Computed values

Task: estimate the r²SCAN result for a neutral silicon vacancy defect in zirconium tungsten silicide Zr2WSi2 (#127) (30-atom simulation cell, with respect to the elemental phases).
Answer: formation enthalpy 3.6 eV

Task: estimate the LDA result for the (100) facet of Y-Zn-Sn compound Y2ZnSn (#11) (11.2 Å thin film).
Answer: D(E) averaged from about 0.2 eV below to about 0.2 eV above EF 1.180 states/eV per atom

Task: estimate the PBEsol result for the (010) facet of scandium zirconium oxide Sc2Zr2O7 (#12) (8.9 Å thin film).
Answer: specific surface energy 1.0 J/m^2

Task: estimate the PBEsol result for Y3Sc4N7 (I4mm).
Answer: formation energy per atom -1.9 eV/atom

Q: What does LDA give for a sheet of Mo5Se8Te2 (Cm) (1 layer)?
A: The ionization potential is 5.3 eV.

Task: estimate the r²SCAN result for zirconium substituting for lanthanum in LaTiPO (#129) (on 1 of 8 sublattice sites).
Answer: a-axis length 4.054 Å, lattice constant c 8.885 Å, average distance from the impurity site to the 4 nearest atoms 2.072 Å and per-atom volume change ΔV/V0 -3.306 %

Q: What does PET-OMat-S (machine-learned potential) give for Ru substituting for Rh in Rh2CuGe (Fm-3m) (1 in 16)?
A: The substitutional energy is 0.7 eV.

Task: estimate the PBEsol result for the Ba-Pd-Zn-Al compound BaPdZnAl (#160).
Answer: formation energy per atom -0.5 eV/atom

Q: What does r²SCAN give for neutral antisite scandium on the iron sublattice in Sc-Mn-Fe compound ScMnFe4 (#216) (24-atom simulation cell, with respect to the elemental phases)?
A: The formation enthalpy is 0.7 eV.

Q: What does HSE06 give for the Co-Cu-Ni compound Co2Cu2Ni3 (#2)?
A: The calculated electronic band gap is 0.0 eV.

Q: What does optPBE-vdW give for Ta4Pt4Si3Ge (Pm)?
A: The D(E) averaged from about 0.4 eV below to about 0.4 eV above EF is 0.500 states/eV per atom.

Q: What does N12-SX give for In4AlAs2Sb3 (#44)?
A: The calculated smallest direct gap is 0.513 eV.

Q: What does r2SCAN+SOC give for W5As4 (I4/m)?
A: The D(E) averaged from about 0.2 eV below to about 0.2 eV above EF is 0.388 states/eV per atom.

Task: estimate the HSE06 result for the (11-20) facet of Nb-Au-Ag compound NbAu2Ag (#160) (5.8 Å thin film).
Answer: calculated electronic band gap 0.0 eV

Task: estimate the rVV10 result for the Mg-W-Pt compound MgWPt2 (#123).
Answer: D(E) averaged from about 0.4 eV below to about 0.4 eV above EF 0.501 states/eV per atom

Task: estimate the SevenNet-0 (machine-learned potential) result for the Pd-Fe-Pt compound PdFe5Pt (#8).
Answer: Hill shear modulus 54.79 GPa, polycrystalline Young's modulus (Hill) 147.5 GPa, ω_max(Γ) of the simulation cell 263.4 cm^-1, Voigt-Reuss-Hill Poisson ratio ν_VRH 0.346, longitudinal wave speed cL in a polycrystal 4.650 km/s and S-wave velocity of the polycrystalline material 2.254 km/s

Task: estimate the optPBE-vdW result for Au substituting for Ru (next to 3 Pt and 9 Ru) in Ru5Pt (P-62m) (1 in 30).
Answer: D(E) averaged from about 0.4 eV below to about 0.4 eV above EF 1.003 states/eV per atom

Q: What does SCAN+rVV10 give for Nb6Si3S3TeSe2 (#157)?
A: The D(E) averaged from about 0.4 eV below to about 0.4 eV above EF is 0.388 states/eV per atom.

Q: What does HSE06 give for a (001)-oriented film of iridium bismuth oxide IrBiO4 (slab thickness of about 7 Å, indexed in the ordered cell, Bi atoms nearest the surface replaced with As)?
A: The ionization potential is 6.4 eV.

Task: estimate the HSE06 result for the Ir-Rh-Zn-In compound IrRhZnIn (#215) (remark: doubtful).
Answer: D(E) averaged from about 0.4 eV below to about 0.4 eV above EF 0.257 states/eV per atom

Task: estimate the r²SCAN result for the (11-20) facet of Sc-Au-Zn-Ga compound Sc2Au4ZnGa (#166) (4.6 Å thin film).
Answer: work function 4.1 eV

Task: estimate the LDA result for a freestanding sheet of GeSiS3 (#14) (1 monolayer).
Answer: CBM depth below vacuum 3.7 eV

Q: What does HISS give for the (110) facet of Pd-Zn compound PdZn8 (#139) (11.5 Å thin film) (remark: doubtful: it includes the strain energy of another functional's geometry)?
A: The specific surface energy is 1.2 J/m^2.

Q: What does PET-OMat-S (machine-learned potential) give for sulfur substituting for selenium (next to 3 Cd and 3 Pb) in Pb4CdSe2Te3 (#8) (on 1 of 6 sublattice sites)?
A: The substitutional energy is 0.1 eV.